DFT results

| crystal | space group | system | theory | remark | result |
|---|---|---|---|---|---|
| L10 CoPt(110) surface | - | 7.6-Å-thick slab | rVV10 | doubtful: it includes the strain energy of another functional's geometry | E_surf 2.34 J/m² |
| ScSbSe2Te | R3m | two-dimensional (2D) nanosheet, thickness of 3 layers | r2SCAN | doubtful | work function Φ 3.73 eV |
| LiCuHf2Se5 | Cmcm | two-dimensional (2D) nanosheet, 1 ML | PBE+D3(BJ) | - | average distance from each atom to its closest neighbor 2.556 Å; z_max − z_min of the atomic positions 5.383 Å; unit-cell parameter a 3.731 Å; lattice parameter b 16.15 Å |
| ordered Sc0.4In0.2Ga0.4N | Imm2 | - | LDA | - | ΔEf -1.24 eV per atom |
| ordered Al0.125In0.875P0.75As0.25 | C2 | - | HSEsol | doubtful: it includes the strain energy of another functional's geometry | ΔH_mix relative to In4P3As (I212121) and Al4P3As (I212121) 1.986 meV per atom |
| Li3SrGaTe4 | P-43m | - | PBE0 | - | calculated largest gap near EF 2.448 eV; calculated energy of the lowest unoccupied state relative to the highest occupied state 2.448 eV |
| InGaSb2 | I-42d | - | PET-OMAD-S (machine-learned potential) | - | bulk modulus K 45 GPa |
| Ge2SbGaTe5 | P3m1 | Br_{Te} (next to 6 Ge), Br doping level: 5% | rev-vdW-DF2 | - | unit-cell parameter a 4.193 Å; unit cell dimension c 16.92 Å; average distance from the dopant site to its 6 nearest neighbors 3.074 Å; relative change in volume per atom 0.801 % |